[revTPSS] CsK2Br3 (P-3m1), neutral Cs vacancy, 24-atom cell: total spin magnetic moment of the cell = 1 Bohr magnetons, maximum local spin moment = 0.081 Bohr magnetons
[PET-OMat-S (machine-learned potential)] MnFe3Zn2Al2 (Fmmm) (remark: doubtful: it relaxed to a cell whose proportions differ from the given one's by over 8%): transverse elastic wave velocity in the polycrystal = 2.954 km s⁻¹, elastic-constant Debye temperature TD = 419.4 K
[PBEsol] CsRb2LaF6 (C2/m): formation energy from the elements = -3.26 eV/atom
[r2SCAN] Ti2ZnSn (I4/mmm), Ta_Ti, 1 in 18: electronic density of states near the Fermi level (within about 0.4 eV) = 0.673 states/eV per atom
[r2SCAN] sodium aluminum iodide (NaAlI4) (I-4): electron effective mass m* = 0.47 mₑ
[MACE-MPA-0 (machine-learned potential)] Mo2CoB2(100) (Immm), 11.0 Å film: surface energy γ = 3.80 J/m^2
[r²SCAN+SOC] L12 NbRu3 (Pm-3m), vanadium on the Nb site, 1 in 8 (remark: doubtful: it includes the strain energy of another functional's geometry): substitution energy = 0.29 eV
[r²SCAN+D3(BJ)] Y2ZrAs3(110) (I4/mmm), 5.6 Å film: calculated E_gap = 0.00 eV
[LDA] Ti2Pd3Ag (P4mm), Zn_Ag, 1 in 4 (remark: doubtful: it includes the strain energy of another functional's geometry): substitution energy = -0.67 eV
[MS0] InGa3P2As2 (P-4m2), neutral Ga-on-In antisite, 32-atom cell, from the pure elements (remark: doubtful: it includes the strain energy of another functional's geometry): defect formation energy = -0.36 eV
[r2SCAN] CsO (Cmce), P substituting for O, 1 in 16: total spin magnetic moment of the cell = 1 Bohr magnetons, maximum local spin moment = 0.172 Bohr magnetons
[HSE06] CsAuI4O12 (C2), v_I (q = 0) (site 2 of 2), 36-atom cell, from the pure elements (remark: doubtful: it includes the strain energy of another functional's geometry): defect formation energy = 2.58 eV
[r²SCAN+D3(BJ)] Cs2MoOF5 (I4mm): net magnetic moment μ = 0.11 μB per atom
[vdW-DF3-opt1] ordered LaP0.2As0.8 (Immm): calculated E_gap = 0.00 eV
[HSE03] ordered Hf0.5Ti0.5TaSi (Pmc21): electronic density of states near the Fermi level (within about 0.4 eV) = 0.464 states/eV per atom, enthalpy of mixing ΔH_mix from the P4/mbm end members TaTiSi and HfTaSi = 4.930 meV/atom
[DD-r²SCANH] TaCoSi (F-43m), vanadium on the Ta site, 1 in 8: calculated largest spacing between adjacent energy levels near the Fermi level = 1.552 eV, calculated energy of the lowest unoccupied state relative to the highest occupied state = 1.552 eV
[r2SCAN] LaIn6(101) (P4/nbm), 7.8 Å film: ⟨dNN⟩ = 3.034 angstrom, film thickness (nucleus to nucleus) = 7.545 angstrom, shortest interatomic distance d_min = 2.894 angstrom
[r²SCAN+SOC] AgAl (R-3m), Cd_Al (next to 3 Ag and 9 Al), 1 in 16 (remark: doubtful: it includes the strain energy of another functional's geometry): substitution energy = 0.57 eV
[LDA] LaYPdCu (F-43m), Ag_Cu, 1 in 8: electronic density of states near the Fermi level (within about 0.4 eV) = 0.812 states/eV per atom
[PBEsol] IrCo(001) (Pnma), 10.3 Å film: WF = 4.92 eV
[optB88-vdW] Ba2MgAg7 (P-4m2), neutral Mg-on-Ba antisite, 30-atom cell, from the pure elements (remark: doubtful: it includes the strain energy of another functional's geometry): defect formation energy = 1.71 eV
[SG4] L12 Pt3Sn (Pm-3m), Pb_Sn, 1 in 8: electronic density of states near the Fermi level (within about 0.4 eV) = 0.354 states/eV per atom
[HSE06] tin ditelluride (SnTe2) (C2/m), Se_Te, 1 in 16 (remark: doubtful: it includes the strain energy of another functional's geometry): substitution energy = -0.16 eV
[HSE06] Sc4Cu2ZnAl(11-20) (R-3m), 9.3 Å film: WF = 3.68 eV
[MACE-MPA-0 (machine-learned potential)] SrLa2 (I4/mmm), (110) surface, 13.2 Å film: surface energy γ = 0.52 J/m^2
[SOGGA11-X] Ga6AlP7 (I-4m2), In_Ga (site 1 of 3), 16.7% In: calculated largest spacing between adjacent energy levels near the Fermi level = 3.971 eV, calculated energy of the lowest unoccupied state relative to the highest occupied state = 3.971 eV
[LDA] ordered SnS0.2Te0.8(11-20) (R-3m), 6.6 Å film (remark: doubtful: it includes the strain energy of another functional's geometry): surface energy γ = 0.47 J/m^2
[PBEsol] MgCo2P2 (I4/mmm), Sr_Mg, 1 in 5: electronic density of states near the Fermi level (within about 0.4 eV) = 0.579 states/eV per atom, degree of spin polarisation around EF = 5.52 %, total spin magnetic moment of the cell = 3.67 Bohr magnetons, maximum local spin moment = 0.376 Bohr magnetons
[HSE06] Na4C4PN3 (Fmm2): V/N = 18.5 Å3/atom
[PET-MAD-S 1.6 (machine-learned potential)] Pd7SnGe2 (I4/mmm), (100) surface, 4.0 Å film: surface energy γ = 1.39 J/m^2
[AM05] AuAsTe (Pnma): electronic density of states near the Fermi level (within about 0.4 eV) = 0.308 states/eV per atom
[HSE06] CrRh5 (Amm2): calculated E_gap = 0.00 eV